Simulation summary

* SiO2(101) surface in the α-cristobalite phase with a silanol number of 4.9 OH/nm² (single silanols), etch step (*CH2)2(*O)SiF + HF(g) → (*CH2)2SiF2 + *OH (HF breaking the Si-O back bond; CH2 in place of two of the site's O neighbours), cell area 1.63 nm²: r²SCAN+rVV10 change in outward dipole moment per cell from the initial surface to the adsorbed products -0.30 e Å